DFT results

aqueous-phase TS2 for H₃O⁺ acid hydrolysis of the Si-O bond in the SiO₂ model cluster Si(OSiH₃)F₂-OSiH₃, 6 further explicit waters, etchant at 1 mol/L, associative path; at this point: H transfer by B3LYP-D4/C-PCM → length of the Si–O bond to the leaving group 1.647 Å, magnitude of the imaginary vibrational frequency 447 cm^-1
second saddle point on the path by which water, aided by H₃PO₄, cleaves the Si–O bond of the SiO₂ model compound Si(OH)₃-OSi(OSiH₃)₃ in aqueous solution, 3 further explicit waters, etchant at 1 mol/L, associative path; at this point: Si-O breaks and 2 H transfers by B3LYP-D4/C-PCM → length of the Si–O bond to the leaving group 1.906 Å, magnitude of the imaginary vibrational frequency 514 cm^-1